crystal & space group & theory & result \\
\hline
VRuRh4 & #65 & DFT-r2SCAN & width of the hyperbolic frequency range 0.00 eV; mean imaginary part of the interband dielectric function from 800 to 2500 nm 97 \\
Cu2AgAu2Al2 & #12 & DFT-r2SCAN & unscreened free-electron (Drude) plasma energy 6.41 eV; lowest bare plasma energy over all polarisations 6.25 eV; energy of the lowest-lying plasmon 12.01 eV; negative of the ratio of the real to the imaginary part of the permittivity at 633 nm 0.88; absorptance averaged over the solar spectrum in the opaque limit 28 %; T_lum (film thickness 10 nm) 27 % \\
Sr2AlRuO6 & #225 & DFT-r2SCAN & Al 3p PDOS per atom integrated over occupied states 0.6; band center ε_3p − E_VBM of occupied Al states -5.12 eV; Ru 4d PDOS per atom integrated over occupied states 5.6; band center ε_4d − E_VBM of occupied Ru states -4.65 eV; O 2p PDOS per atom integrated over occupied states 5.1; band center ε_2p − E_VBM of occupied O states -3.19 eV \\
CaRuBN & #129 & DFT-r2SCAN & Ru 4d PDOS per atom integrated over occupied states 7.3; band center ε_4d − E_F of occupied Ru states -2.76 eV; B 2p PDOS per atom integrated over occupied states 2.1; band center ε_2p − E_F of occupied B states -4.42 eV; N 2p PDOS per atom integrated over occupied states 4.4; band center ε_2p − E_F of occupied N states -3.37 eV \\
Rb8In11 & #167 & DFT-r2SCAN & number of electrons outside the atoms per formula unit 0.07 \\
Zr6MnAg & #139 & DFT-r2SCAN & stiffness matrix element C11 142 GPa; stiffness matrix element C12 66.5 GPa; stiffness matrix element C13 81.9 GPa; stiffness matrix element C33 105 GPa; stiffness matrix element C44 55.1 GPa; stiffness matrix element C66 33.0 GPa \\
WMoTe2S2 & P-6m2 & r2SCAN+rVV10 & average W Bader charge 1.50 e; average Mo Bader charge 0.60 e; average Te Bader charge -0.28 e; average S Bader charge -0.77 e \\
TlAg2PO4 & #23 & DFT-r2SCAN & average volume of thallium atoms by Bader partitioning 24.2 Å3; average volume of silver atoms by Bader partitioning 18.5 Å3; average volume of phosphorus atoms by Bader partitioning 2.9 Å3; average volume of oxygen atoms by Bader partitioning 13.6 Å3 \\